cesium trifluorostannate (CsSnF3) (space group Pnma), neutral F vacancy defect (site 2 of 3), 40-atom cell, chemical potentials of the pure elements / r²SCAN+D3(BJ)-ATM (remark: doubtful: it includes the strain energy of another functional's geometry) / formation energy 5.18 eV
C2LaRh (space group P41), neutral La vacancy defect, 32-atom cell, chemical potentials of the pure elements / DFT-PBEsol / formation energy 5.45 eV
Cu2In2S6Si (space group Cc), neutral Cu vacancy defect (site 1 of 2), 44-atom cell, chemical potentials of the pure elements / SevenNet-l3i5 (machine-learned potential) / formation energy 0.33 eV
N6NbTa2V3 (space group P-6), neutral Nb-on-Ta antisite (site 1 of 2), 36-atom cell, chemical potentials of the pure elements / r²SCAN+SOC (remark: doubtful: it includes the strain energy of another functional's geometry) / formation energy 0.10 eV